Calculated properties

Q: What does PBE0-D3(BJ)//ωB97X-D3(BJ) give for the gas-phase ion-pair formation e⁻ + V(O)Me → VO⁺ + CH3⁻ + e⁻ (remark: not checked against measurements)?
A: The thermochemical threshold energy at 0 K is 9.71 eV.

Task: estimate the r²SCAN-D4//ωB97X-D3(BJ) result for the gas-phase dissociative electron attachment e⁻ + BMe2(NH2) → BMe(NH2)⁻ + CH3 (remark: not checked against measurements).
Answer: thermochemical threshold energy at 0 K 4.24 eV

Task: estimate the PBE0-D3(BJ)//ωB97X-D3(BJ) result for the electron-induced ion-pair dissociation of gaseous W(CO)$_{3}$(PH$_{3}$) into CO⁺ and W(CO)$_{2}$(PH$_{3}$)⁻ (remark: not checked against measurements).
Answer: thermochemical threshold energy at 0 K 15.02 eV

Q: What does ωB97M-V//ωB97X-D3(BJ) give for the gas-phase dissociative ionization e⁻ + SiEt(OMe)3 → SiEt(OMe)2 + OCH3⁺ (rearranged) + 2 e⁻ (remark: not checked against measurements)?
A: The thermochemical threshold energy at 0 K is 12.44 eV.

Q: What does ωB97M-V//ωB97X-D3(BJ) give for the gas-phase dissociative ionization e⁻ + Hf(NMe2)3(OMe) → Hf(NMe2)3⁺ + OCH3 + 2 e⁻ (remark: not checked against measurements)?
A: The thermochemical threshold energy at 0 K is 10.53 eV.

Task: estimate the ωB97M-V//ωB97X-D3(BJ) result for the gas-phase dissociative ionization e⁻ + TaCl4(SMe) → TaCl4 + SMe⁺ + 2 e⁻ (remark: not checked against measurements).
Answer: thermochemical threshold energy at 0 K 11.80 eV

Task: estimate the CCSD(T)//ωB97X-D3(BJ) result for the gas-phase dissociative ionization e⁻ + SiMe3(NC4H8) → SiMe3⁺ + NC4H8 + 2 e⁻ (ligand: pyrrolidino) (remark: not checked against measurements).
Answer: thermochemical threshold energy at 0 K 10.37 eV

Q: What does PBE0-D3(BJ)//ωB97X-D3(BJ) give for the reaction MoClBr$_{2}$(g) + e⁻ → MoClBr⁺(g) + Br⁻(g) + e⁻ (remark: not checked against measurements)?
A: The thermochemical threshold energy at 0 K is 8.60 eV.

Q: What does ωB97M-V//ωB97X-D3(BJ) give for the gas-phase ion-pair formation e⁻ + TiCpH2 → TiCpH⁺ + H⁻ + e⁻ (remark: not checked against measurements)?
A: The thermochemical threshold energy at 0 K is 8.27 eV.

Task: estimate the CCSD(T)//ωB97X-D3(BJ) result for the reaction GeOCl$_{2}$(g) + e⁻ → GeOCl⁺(g) + Cl(g) + 2e⁻ (remark: not checked against measurements).
Answer: thermochemical threshold energy at 0 K 12.73 eV

Task: estimate the r²SCAN-D4//ωB97X-D3(BJ) result for the gas-phase ion-pair formation e⁻ + LuI → Lu⁺ + I⁻ + e⁻ (remark: not checked against measurements).
Answer: thermochemical threshold energy at 0 K 6.72 eV

Q: What does CCSD(T)//ωB97X-D3(BJ) give for the gas-phase dissociative ionization e⁻ + GeH2Ph → GeHPh⁺ + H + 2 e⁻ (remark: not checked against measurements)?
A: The thermochemical threshold energy at 0 K is 10.39 eV.

Q: What does PBE0-D3(BJ)//ωB97X-D3(BJ) give for the gas-phase dissociative ionization e⁻ + SnCl2(OMe2) → SnCl2⁺ + Me2O + 2 e⁻ (remark: not checked against measurements)?
A: The thermochemical threshold energy at 0 K is 10.55 eV.

Q: What does CCSD(T)//ωB97X-D3(BJ) give for the gas-phase dissociative ionization e⁻ + Nb(OMe) → Nb⁺ + OCH3 + 2 e⁻ (remark: not checked against measurements; an atom's spin-orbit lowering may be too small)?
A: The thermochemical threshold energy at 0 K is 11.08 eV.

Q: What does ωB97M-V//ωB97X-D3(BJ) give for HfCl(OH)$_{2}$⁻ formation by electron attachment to gas-phase HfCl$_{2}$(OH)$_{2}$ with loss of a neutral chlorine atom (remark: not checked against measurements)?
A: The thermochemical threshold energy at 0 K is 4.61 eV.

Q: What does PBE0-D3(BJ)//ωB97X-D3(BJ) give for the ionizing collision of an electron with a free HNiPr$_{2}$ molecule producing (CH$_{3}$)$_{2}$CHNHCH(CH$_{2}$)CH$_{3}$ + H⁺ + 2e (parent molecule: diisopropylamine)?
A: The thermochemical threshold energy at 0 K is 17.79 eV.